Simulation summary

[MACE-MPA-0 (machine-learned potential)] Mg3ZnGa4 in Immm: frequency of the lowest Γ-point optical mode (negative values denote imaginary frequencies) = 29.48 cm⁻¹
[HSE06 hybrid DFT] Ba4FeBi3O12 in Im-3m, neutral O vacancy (next to 2 Bi), 40-atom cell: electronic density of states near the Fermi level (within about 0.4 eV) = 0.059 states/eV per atom, maximum local spin moment = 4.072 μ_B
[HSE06 hybrid DFT] Hf3Mg3Zr in P63/m, (0001) surface plane, thickness t = 4.9 Å: WF = 3.82 eV
[HSE06 hybrid DFT] AuCa4Zn in P4/mmm, neutral Au-site vacancy, 24-atom supercell: electronic density of states near the Fermi level (within about 0.4 eV) = 0.667 states/eV per atom